Calculated properties

According to PET-MAD-S 1.6 (machine-learned potential), tetragonal platinum rhodium boride (PtRhB2) (I-4m2) (at 1.5 GPa) has a mean atomic volume of 13.2 Å3/atom.
At the r2SCAN meta-GGA level, orthorhombic MgSiN2 (Pna21) (-0.8% biaxial strain in the (001) plane) shows a d_max from Si to its first coordination shell of 1.750 Å and a strain along the (001) plane normal of 0.450 %.